Simulation summary

| Crystal | Case | Theory | Remark | Result |
|---|---|---|---|---|
| In-Ga-Zn oxide (amorphous, 5:1:3 metal atomic ratio) | O atom (bonded to 3 In and 1 Zn; 2.64 Å from the defect) at an O vacancy holding two H (charge +2; as one H on metal and a hydroxyl; the missing O was bonded to 3 In and 1 Ga; nearest metals Ga at 1.8 Å, In at 2.3 Å, In at 2.3 Å, In at 2.3 Å and In at 3.5 Å) | HSE06 on r²SCAN geometries | such values missed their lab check; a learned potential made the glass | ¹⁷O C_Q 4.62 MHz |
| the gas-phase abstraction Ir(MeCp)(cod) + H → Ir(cyclo[CH2CH2CHCHCH2CHCHCH])(MeCp) + H2 | cod: 1,5-cyclooctadiene | ωB97M-V//ωB97X-D3(BJ) | this method missed its lab check on activation energies | enthalpy barrier at 298 K with respect to the free reactants on the doublet potential energy surface 15.7 kJ mol⁻¹ |